DFT (r2SCAN) gives rhombohedral S2SrY in R-3m, No. 166 a density of 4.20 g/cm3, a signed distance to the hull of all other phases (positive above) of 29 meV per atom, an energy of cohesion of 5.29 eV/atom and a N(E_F) of 0.35 per eV per atom.
DFT (r2SCAN) predicts that monoclinic GeLaRh in P21/c, No. 14 has a density of 7.95 g/cm3, a signed distance to the hull of all other phases (positive above) of -1 meV per atom, an energy of cohesion of 5.40 eV/atom and a N(E_F) of 0.27 per eV per atom.
r2SCAN+rVV10 predicts that alpha-quartz-type gallium arsenate has a density of 4.34 g/cm3 and an energy of cohesion of 4.60 eV/atom. Experimentally, it has a density of 4.2 g/cm³ (hexagonal, calculated from X-ray cell).
r2SCAN+rVV10 predicts that vacancy-ordered double perovskite rubidium hexabromotellurate has a density of 4.22 g/cm3, a signed distance to the hull of all other phases (positive above) of -82 meV per atom and an energy of cohesion of 2.64 eV/atom.
DFT (r2SCAN) gives tetragonal MnNdOP in P4/nmm, No. 129 a density of 5.84 g/cm3 and a signed distance to the hull of all other phases (positive above) of -116 meV per atom.
DFT (r2SCAN) gives rhombohedral Bi3Pb4Te9 in R-3m, No. 166 a density of 7.58 g/cm3, a signed distance to the hull of all other phases (positive above) of 38 meV per atom, an energy of cohesion of 2.75 eV/atom and a N(E_F) of 0.27 per eV per atom.
DFT (r2SCAN) gives reidite-type hafnium silicate a density of 7.74 g/cm3, a signed distance to the hull of all other phases (positive above) of 71 meV per atom and an energy of cohesion of 7.12 eV/atom. Measurements on HfSiO4 (I41/a) find a density of 7.76 g/cm³ (scheelite type).
r2SCAN+rVV10 predicts that MgTeO4 in Cmmm has a density of 5.43 g/cm3, a signed distance to the hull of all other phases (positive above) of 23 meV per atom and an energy of cohesion of 4.44 eV/atom.
DFT (r2SCAN) gives CrO3 in Ama2 a density of 2.82 g/cm3 and an energy of cohesion of 4.64 eV/atom. Experimentally, CrO3 (Ama2) has a density of 2.74 g/cm³ and a cohesive energy of 1733.6 kJ/mol (298 K).
r2SCAN+rVV10 gives Ce4H(NH2)3N4 in Pm (no spin) a density of 5.63 g/cm3 and an energy of cohesion of 4.71 eV/atom.
DFT (PBEsol) gives tetragonal GaPaTe in I4/mmm, No. 139 a density of 9.87 g/cm3 and a N(E_F) of 0.85 per eV per atom.
DFT (r2SCAN) predicts that rhombohedral B2Pt3 in R-3c, No. 167 has a density of 16.41 g/cm3, an energy of cohesion of 6.13 eV/atom and a N(E_F) of 0.129 per eV per atom.
DFT (r2SCAN) predicts that tetragonal DyNiOsSi2 in I-4m2, No. 119 has a density of 9.94 g/cm3, a signed distance to the hull of all other phases (positive above) of 12 meV per atom and a N(E_F) of 0.38 per eV per atom.
DFT (r2SCAN) predicts that tetragonal CoCu2Ni2 in I4/mmm, No. 139 has a density of 9.24 g/cm3, a signed distance to the hull of all other phases (positive above) of 25 meV per atom, an energy of cohesion of 4.35 eV/atom and a N(E_F) of 0.61 per eV per atom.
DFT (PBE) predicts that cubic LaPd in Pm-3m, No. 221 has a density of 8.15 g/cm3, a signed distance to the hull of all other phases (positive above) of 73 meV per atom, an energy of cohesion of 4.72 eV/atom and a N(E_F) of 0.90 per eV per atom.
vdW-DF-cx predicts that trigonal CaCl6Ge in P312, No. 149 has a density of 2.40 g/cm3 and a signed distance to the hull of all other phases (positive above) of 111 meV per atom.